monoclinic Bi2Cd3OF10 [Pm] | DD-r2SCANH with spin-orbit coupling | computed VBM–CBM gap: 4.85 eV
monoclinic ZnGa2SnN4 [Pc] | HSE06 | computed VBM–CBM gap: 2.18 eV
triclinic Sc11Nb3O24 [P1] | HSE06 | computed VBM–CBM gap: 4.80 eV
tetragonal BaCoSi [P4/nmm] | r²SCAN | computed VBM–CBM gap: 0.00 eV